Crystal & Space group & Case & Method & Remark & Result \\
\hline
Fe2Co7Al3 & Immm & - & PET-OMat-S (machine-learned potential) & - & arithmetic mean of the Voigt and Reuss shear moduli 85.68 GPa; E$_{VRH}$ 223.9 GPa; highest Γ-point phonon frequency of the simulation cell 354.3 cm-1; ΔH$_{mix}$ relative to Fe$_{3}$Al (Fm-3m) and Co$_{3}$Al (Fm-3m) -92.89 meV atom⁻¹; ν$_{VRH}$ 0.306; aggregate compressional wave velocity V$_{P}$ 6.491 km s⁻¹ \\
Cu$_{2}$Pd$_{3}$V(110) & P4/mmm & film thickness 11.6 Å & r2SCAN & - & calculated band-gap energy 0.00 eV \\
Sn$_{2}$ZnAg$_{6}$(110) & Immm & film thickness 11.4 Å & r2SCAN & - & work function φ 4.48 eV \\
Zr$_{4}$Se$_{3}$Te$_{5}$ & Pm & 2D slab, 2L & r2SCAN+D3(BJ) & - & average nearest-neighbor distance ⟨d$_{NN}$⟩ 2.775 Å; geometric thickness (center to center of the outermost atoms) 10.26 Å; mean interlayer distance 6.599 Å \\
MoTiHf$_{2}$N$_{2}$(010) & Amm2 & film thickness 3.7 Å & HSE06 & doubtful: it includes the strain energy of another functional's geometry & surface energy γ 2.73 J/m^2 \\
AgCdInS3 & Cm & (010) surface, 8.1 Å film & r2SCAN & - & IP 6.03 eV \\
NiPdCo$_{5}$Fe$_{7}$ & P4mm & - & rMS-RPBEl & - & density of states within about 0.4 eV of the Fermi energy 0.680 states/eV per atom; spin polarization ratio near the Fermi energy -59.23 %; largest single-site spin moment (m$_{max}$) 3.017 Bohr magnetons \\
Y$_{4}$AsSb$_{3}$ & Cmmm & As-site Si (SiAs), substitution level 1/4 & PET-OMAD-S (machine-learned potential) & - & substitutional energy 1.94 eV \\
Pb5SSe2Te2 & I4mm & (010) surface, 9.3 Å film & HSE06 & - & IP 4.75 eV \\
NiAs-type aluminium phosphide & P6$_{3}$/mmc & neutral vacancy on the Al sublattice (VAl), P-rich environment, 72 atoms per supercell & MACE-MPA-0 (machine-learned potential) & - & E$_{f}$ 1.21 eV \\
InZn$_{3}$Hf$_{2}$ & Fmmm & neutral vacancy on the Zn sublattice (VZn) (next to 6 Hf, 1 In and 4 Zn), vs. pure elements, 36 atoms/cell & HSE06 & doubtful: it includes the strain energy of another functional's geometry & E$_{f}$ 1.88 eV \\
Ge$_{2}$STe & P2$_{1}$/m & - & HSE06 & - & calculated band-gap energy 0.80 eV \\
In$_{5}$Sc$_{3}$ & Cmmm & In-site Al (AlIn) (site 3 of 3), substitution level 1/20 & LDA & doubtful: it includes the strain energy of another functional's geometry & substitutional energy 0.14 eV \\
RhScGe(010) & Pnma & film thickness 8.2 Å & EV93 & - & density of states within about 0.2 eV of the Fermi energy 0.648 states/eV per atom \\
Zn$_{3}$CuSc$_{3}$Si$_{2}$ & P31m & Si-site Ga (GaSi), substitution level 1/6 & r2SCAN & - & lattice constant a 6.461 Å; length of lattice vector c 4.047 Å; average bond length at the dopant site (9 nearest neighbors) 2.716 Å; relative change in mean atomic volume 0.631 % \\
Sn$_{2}$Pb$_{3}$SeTe$_{4}$ & I4/mmm & - & PET-OMAD-S (machine-learned potential) & - & arithmetic mean of the Voigt and Reuss shear moduli 20.69 GPa; E$_{VRH}$ 53.18 GPa; elastic modulus C$_{11}$ 68.00 GPa; elastic modulus C$_{12}$ 48.19 GPa; elastic modulus C$_{13}$ 5.20 GPa; elastic modulus C$_{33}$ 119.1 GPa \\
HfGeO$_{4}$ (hafnium germanate) & I4$_{1}$/a & (101) surface plane, film thickness 4.4 Å & HSE06 & - & electron affinity (EA) 2.90 eV \\
SrLi$_{2}$Na$_{2}$P$_{2}$(11-20) & R-3m & film thickness 6.6 Å & SCAN+rVV10 & - & IP 3.64 eV \\
K2Cd2STe2 & C2/m & - & r2SCAN & - & Debye temperature from elastic constants 145.8 K \\
stannite Cu2HgSiTe4 & I-42m & - & r2SCAN & - & calculated band-gap energy 0.29 eV \\
MgCd4Se2Te3 & Cm & neutral Cd vacancy (next to 4 Te), 30-atom cell, from the pure elements & AM05 & doubtful: it includes the strain energy of another functional's geometry & E$_{f}$ 2.60 eV \\
InRhZrMg & F-43m & neutral antisite Mg on the Zr sublattice (MgZr), vs. pure elements, 32 atoms/cell & r2SCAN & - & E$_{f}$ 1.55 eV \\
Ru$_{2}$Te$_{3}$ & R-3 & - & BEEF-vdW & - & calculated band-gap energy 0.00 eV \\
AlGa$_{5}$N$_{3}$As$_{3}$ & P31m & - & PBEsol & - & lowest optical-branch frequency at the BZ center (negative for an imaginary mode) 74.74 cm-1 \\